When gaseous IrO4 (name: iridium tetroxide) is calculated with PBE0-D3(BJ)//ωB97X-D3(BJ) (remark: not checked against measurements), the adiabatic ionization energy is 10.19 eV, the vertical electron affinity is 3.17 eV, the adiabatic electron affinity is 3.45 eV and the anion vertical detachment energy is 3.69 eV.
When the reaction cyclo[CCCH2CHCCCH2CH]* → CCH2CHCCCH2CHC* on Ir(111) is calculated with RPBE//rev-vdW-DF2, the activation barrier from the adsorbed reactant is 1.25 eV.
When an O atom (bonded to 4 Hf at 2.07 to 2.27 Å; 6.0 Å into the amorphous HfO2 from the interface) in a stack of HfO₂/Ga-terminated GaAs(001) is calculated with PBEsol ΔSCF on HSE06 geometries (remark: atoms' shifts narrowly missed their lab check; one small model of the interface), the core-level O 1s binding-energy shift (relative to the mean line inside the amorphous HfO2) is 0.56 eV, the initial-state part of the O 1s shift (relative to the mean line inside the amorphous HfO2) is 0.48 eV and the final-state (screening) part of the O 1s shift (relative to the mean line inside the amorphous HfO2) is 0.08 eV.
We ran r²SCAN+rVV10 on an epitaxial Co film lattice-matched in plane to the bare TiC(100) substrate and found that its biaxial misfit strain (positive if stretched) (against bcc (100) at the same volume per atom) is 10.6 %.
We ran r²SCAN + T-matrix and Boltzmann transport on the point defect Nb_Si in zinc-blende SiC (charge +1, no free-carrier scattering, 1e20 defects/cm³) (remark: this method missed its lab check on dopants that give free carriers) and found that its mean phonon-defect scattering rate from the mass change alone (2 THz) is 0.42 ns⁻¹, its mean phonon-defect scattering rate from the mass change alone (3 THz) is 3.0 ns⁻¹, its mean phonon-defect scattering rate from the mass change alone (4 THz) is 16 ns⁻¹, its mean phonon-defect scattering rate from the mass change alone (6 THz) is 300 ns⁻¹, its mean phonon-defect scattering rate from the mass change alone (8 THz) is 100 ns⁻¹ and its mean phonon-defect scattering rate from the mass change alone (12 THz) is 55 ns⁻¹.
When the point defect Ag_Ga in beta-Ga₂O₃ (C2/m, monoclinic) (on the Ga site with 6 O neighbours at a mean 2.00 Å, net spin 2 μB at charge 0 and 1 μB at charge -1) is calculated with HISS (remark: from an extrapolated curve; such barriers missed their lab check, and real ones can be far lower), the classical capture barrier from the configuration-coordinate curves (electron capture at charge 0) is 0.66 eV.
When the gas-phase reaction Hf(CH3O)(MeCp)2(CH3) + Si(OH)(NH2)3 → Hf(OSi(NH2)3)(CH3O)(MeCp)(CH3) + MeCpH (second reactant: a molecular model of a silanol on nitride; surface modeled: silicon nitride; MeCpH: 1-methylcyclopentadiene) is calculated with ωB97X-D3(BJ), the activation entropy at 298 K and 1 bar (from separated reactants, singlet path) is -203.5 J/(mol K) and the zero-point contribution to the activation enthalpy (from separated reactants, singlet path) is -11.1 kJ/mol.
When gaseous Zn(OAc) (name: (acetato)zinc) is calculated with binary-encounter-Bethe (BEB) theory on Hartree-Fock orbitals with an ωB97M-V threshold (remark: not checked against measurements), the peak total electron-impact ionization cross section is 9.57 Å² and the electron energy at the peak of the ionization cross section is 90 eV.